First-principles data

According to DFT (r2SCAN), rhombohedral LuSc3Sn3 (R3c, #161) has a total magnetic moment per atom of 0.0 μ_B/atom.
At the r²SCAN+rVV10 level, RbCuO (I4/mmm) shows a total magnetic moment per atom of 0.0 μ_B/atom.
At the DFT (r2SCAN) level, tetragonal LiOsP (P4/nmm, #129) shows a total magnetic moment per atom of 0.0 μ_B/atom.
According to HSE06+D3, rhombohedral CdS (R3m, #160) has a total magnetic moment per atom of 0.0 μ_B/atom.
At the DFT-PBEsol level, trigonal Pb3Zn17S17 (P3m1, #156) shows a total magnetic moment per atom of 0.0 μ_B/atom.
According to DFT-PBEsol, cubic Li2ZnGa (F-43m, #216) has a total magnetic moment per atom of 0.0 μ_B/atom.
According to DFT (r2SCAN), hexagonal SrTaN2 (P6_3/mmc, #194) has a total magnetic moment per atom of 0.0 μ_B/atom.
At the DFT (r2SCAN) level, monoclinic CeFeSi2 (P2_1/m, #11) shows a total magnetic moment per atom of 0.0 μ_B/atom.
According to DFT (r2SCAN), orthorhombic MoRuGa6 (Cmmm, #65) has a total magnetic moment per atom of 0.0 μ_B/atom.
At the DFT-PBE level, cubic Fe3Pd (Fm-3m, #225) shows a total magnetic moment per atom of 2.2 μ_B/atom.
At the hybrid DFT (HSE06) level, monoclinic TlScGa2O6 (Cm, #8) shows a total magnetic moment per atom of 0.0 μ_B/atom.
At the r²SCAN+rVV10 level, trigonal SrCaPt2P2 (P-3m1, #164) shows a total magnetic moment per atom of 0.0 μ_B/atom.
At the DFT (r2SCAN) level, tetragonal SrPd2Al2 (P4/nmm, #129) shows a total magnetic moment per atom of 0.0 μ_B/atom.
According to r²SCAN+rVV10, orthorhombic Li6Ba2Au (Cmcm, #63) (remark: the magnetic order is undecided) has a total magnetic moment per atom of 0.0 μ_B/atom.
According to DFT (LDA), cubic SrTl (Pm-3m, #221) has a total magnetic moment per atom of 0.0 μ_B/atom.
At the DFT (r2SCAN) level, monoclinic Pb2SnGeS4 (Cm, #8) shows a total magnetic moment per atom of 0.0 μ_B/atom.